Simulation summary

Task: estimate the ωB97X-D3(BJ) result for the reactant complex of the gas-phase ligand exchange Nb(N(CH3)2)5 + AlH(CH3)2 → NbH(N(CH3)2)4 + Al(N(CH3)2)(CH3)2 (singlet state).
Answer: entropy relative to the separated reactants at 298 K and 1 bar -233.5 J/(mol K), r(Nb–C) for the extra bond linking the two reactants 2.65 Å, Mayer bond order of the extra niobium–carbon bond connecting the two reactant fragments 0.46 and Hirshfeld charge of the first reactant fragment 0.25 e

Q: What does ωB97X-D3(BJ) give for the product complex of the gas-phase protolysis TaH2Cp2I + HI → TaHCp2I2 + H2 (singlet state)?
A: The entropy relative to the separated reactants at 298 K and 1 bar is -102.1 J/(mol K) and the Hirshfeld charge of the first reactant fragment is 0.26 e.

Task: estimate the ωB97X-D3(BJ) result for the gas-phase Hf(CH<sub>3</sub>O)<sub>4</sub> + OH abstraction product complex before separation into Hf(CH<sub>3</sub>O)<sub>3</sub>(HCHO) and H<sub>2</sub>O (doublet state).
Answer: entropy relative to the separated reactants at 298 K and 1 bar -134.3 J/(mol K), r(Hf–O) for the extra bond linking the two reactants 2.39 Å, Mayer bond order of the extra hafnium–oxygen bond connecting the two reactant fragments 0.33, Hirshfeld charge of the first reactant fragment 0.03 e and net spin population (α − β) on the first reactant moiety 0.97

Q: What does ωB97X-D3(BJ) give for the pre-reactive complex of the abstraction ScBr<sub>3</sub> + GeH<sub>3</sub> → ScBr<sub>2</sub> + GeH<sub>3</sub>Br in the gas phase (doublet state)?
A: The entropy relative to the separated reactants at 298 K and 1 bar is -132.6 J/(mol K), the r(Sc–Ge) for the extra bond linking the two reactants is 2.88 Å, the Mayer bond order of the extra scandium–germanium bond connecting the two reactant fragments is 0.47, the Hirshfeld charge of the first reactant fragment is -0.21 e and the net spin population (α − β) on the first reactant moiety is 0.36.

Task: estimate the ωB97X-D3(BJ) result for the product complex of the gas-phase protolysis Nb(N(CH3)2)5 + CH3CH(CH3)OH → Nb(CH3CH(CH3)O)(N(CH3)2)4 + HN(CH3)2 (singlet).
Answer: entropy relative to the separated reactants at 298 K and 1 bar -207.5 J/(mol K) and Hirshfeld charge of the first reactant fragment 0.11 e

Q: What does ωB97X-D3(BJ) give for the reactant-side complex (gas-phase protolysis, Nb(CH<sub>3</sub>)<sub>3</sub>Cl<sub>2</sub> + HCOOH → Nb(HCOO)(CH<sub>3</sub>)<sub>2</sub>Cl<sub>2</sub> + CH<sub>4</sub>) (singlet state)?
A: The entropy relative to the separated reactants at 298 K and 1 bar is -162.7 J/(mol K), the r(Cl–H) for the extra bond linking the two reactants is 2.13 Å, the Mayer bond order of the extra chlorine–hydrogen bond connecting the two reactant fragments is 0.13 and the Hirshfeld charge of the first reactant fragment is -0.09 e.

Task: estimate the ωB97X-D3(BJ) result for an intermediate of the gas-phase silylation Cu(dmap)2 + SiHCl3 → Cu(SiCl3)(dmap) + Hdmap (doublet, whose only reacting bonds are the old Cu-O and the new H-O; Hdmap: 1-dimethylamino-2-propanol, dmap: 1-dimethylamino-2-propoxide).
Answer: entropy relative to the separated reactants at 298 K and 1 bar -173.5 J/(mol K), r(Cu–Cl) for the extra bond linking the two reactants 2.69 Å, Mayer bond order of the extra copper–chlorine bond connecting the two reactant fragments 0.26, Hirshfeld charge of the first reactant fragment 0.43 e and net spin population (α − β) on the first reactant moiety 1.00

Task: estimate the ωB97X-D3(BJ) result for the gas-phase RhH(PF<sub>3</sub>)<sub>4</sub> + CH<sub>3</sub> abstraction product complex before separation into Rh(PF<sub>3</sub>)<sub>4</sub> and CH<sub>4</sub> (doublet state).
Answer: entropy relative to the separated reactants at 298 K and 1 bar -81.7 J/(mol K), Hirshfeld charge of the first reactant fragment 0.05 e and net spin population (α − β) on the first reactant moiety 0.99

Task: estimate the ωB97X-D3(BJ) result for the product complex of the gas-phase oxygen transfer IrCl3 + N2O → IrOCl3 + N2 (triplet spin state).
Answer: entropy relative to the separated reactants at 298 K and 1 bar -83.4 J/(mol K), Cl–O bond length for the shorter additional bond between the two reactants 3.53 Å, Mayer bond order of the shorter additional Cl-O bond between the two reactants 0.14, r(Cl-O) for the longer additional inter-reactant bond 3.54 Å, MBO(Cl–O) for the longer additional inter-reactant bond 0.14 and Hirshfeld charge of the first reactant fragment 0.19 e

Task: estimate the ωB97X-D3(BJ) result for the reactant complex of the gas-phase reaction MoH2Cp2 + Si(OH)3(Si(OH)3) → MoH(Si(OH)3)Cp2 + SiH(OH)3 (singlet; second reactant: a molecular model of an oxygen vacancy, which is an Si-Si bond; surface modeled: silica).
Answer: entropy relative to the separated reactants at 298 K and 1 bar -180.7 J/(mol K) and Hirshfeld charge of the first reactant fragment 0.16 e

Q: What does ωB97X-D3(BJ) give for the product complex of the gas-phase protolysis MgCp2 + HI → MgCpI + CpH (singlet state)?
A: The entropy relative to the separated reactants at 298 K and 1 bar is -108.4 J/(mol K) and the Hirshfeld charge of the first reactant fragment is 0.30 e.

Task: estimate the ωB97X-D3(BJ) result for an intermediate of the gas-phase protolysis Co(EtCp)2 + HI → Co(EtCp)I + EtCpH (doublet, whose only reacting bonds are the old Co-C and the new H-C; EtCpH: 1-ethylcyclopentadiene).
Answer: entropy relative to the separated reactants at 298 K and 1 bar -145.6 J/(mol K), Hirshfeld charge of the first reactant fragment 0.57 e and net spin population (α − β) on the first reactant moiety 0.98

Task: estimate the ωB97X-D3(BJ) result for the reactant complex of the gas-phase ligand exchange Al(CH3)2Cl + TiCl4 → Al(CH3)Cl2 + Ti(CH3)Cl3 (singlet).
Answer: entropy relative to the separated reactants at 298 K and 1 bar -163.4 J/(mol K), r(Cl–Ti) for the extra bond linking the two reactants 2.49 Å, Mayer bond order of the extra chlorine–titanium bond connecting the two reactant fragments 0.61 and Hirshfeld charge of the first reactant fragment -0.01 e

Task: estimate the ωB97X-D3(BJ) result for the reactant-side complex (gas-phase protolysis, PtF<sub>5</sub>I + HI → PtF<sub>4</sub>I<sub>2</sub> + HF) (triplet spin state).
Answer: entropy relative to the separated reactants at 298 K and 1 bar -120.5 J/(mol K), F–I bond length for the shorter additional bond between the two reactants 2.40 Å, Mayer bond order of the shorter additional F-I bond between the two reactants 0.33, r(F-I) for the longer additional inter-reactant bond 2.57 Å, MBO(F–I) for the longer additional inter-reactant bond 0.16 and Hirshfeld charge of the first reactant fragment -0.49 e